Simulation summary

crystal	space group	case	functional	result
rhombohedral Sb2Te3	R-3m, rhombohedral	Br_Te defect, site 3a, first coordination shell 6 × Sb, average site–Sb distance 3.17 Å	r2SCAN+rVV10	QTAIM charge of the Br atom with the defect in the +1 charge state -0.58 e
InAlP2	P-4m2	Br on P's site	r2SCAN	QTAIM charge of the Br atom with the defect in the +2 charge state -0.76 e; QTAIM charge of the Br atom with the defect in the 0 charge state -0.88 e